Calculated properties

Hf₆CuZn₅ (Immm, #71), (001)-oriented surface, 13.8 Å slab by rev-vdW-DF2 (remark: doubtful: it includes the strain energy of another functional's geometry) -> surface energy per unit area 2.0 J/m^2
In5Ga2As7 (P1), neutral Ga-on-In antisite (site 5 of 5), 28-atom cell, from the pure elements by LDA -> energy of formation -0.2 eV
zircon-type hafnium silicate, Ba_Hf, sublattice concentration 1/8 by r2SCAN -> M_tot per cell 2 Bohr magnetons, largest local magnetic moment (spin contribution) 0.182 Bohr magnetons
Fe5GaP (P4/mmm), neutral Fe-on-P antisite, 28-atom cell, from the pure elements by OFR2 (remark: doubtful: it includes the strain energy of another functional's geometry) -> energy of formation 2.6 eV
NiCu₂Al₂, (0001) slab, roughly 10 angstroms thick, using the ordered phase's crystallographic axes, outermost aluminum atoms replaced by indium by LDA -> DOS near EF (about ±0.2 eV) 0.594 states/eV per atom
TiAgIn (P6₃/mmc, #194), (112̄0)-oriented surface, 4.6 Å slab by LDA -> DOS near EF (about ±0.2 eV) 1.128 states/eV per atom
V₃MnO₈ (C2, #5) by BEEF-vdW (remark: not the ground state) -> DOS near EF (about ±0.4 eV) 0.363 states/eV per atom, spin polarization near EF 22.87 %, largest local magnetic moment (spin contribution) 4.068 Bohr magnetons
Bi₄SeS (P3̄m1, #164), Te_Se, sublattice concentration 1/6 by PBEsol -> substitution energy 0.3 eV
alumina (Al₂O₃) (Pm, #6), neutral V_Al (site 5 of 6), supercell size: 30 atoms by PBEsol -> M_tot per cell 3 Bohr magnetons, largest local magnetic moment (spin contribution) 0.501 Bohr magnetons
Ir₃Cu₂ (R3̄m, #166), (0001)-oriented surface, 10.7 Å slab by BEEF-vdW -> DOS near EF (about ±0.2 eV) 1.611 states/eV per atom
Ca₂MgCu₄Si₃ (C222, #21), Ti_Ca, sublattice concentration 1/6 by r2SCAN+SOC -> DOS near EF (about ±0.4 eV) 0.417 states/eV per atom
Ta7Nb9 (Pm-3m), neutral Nb vacancy (next to 1 Nb and 7 Ta), 32-atom cell by HSE06 -> DOS near EF (about ±0.4 eV) 1.040 states/eV per atom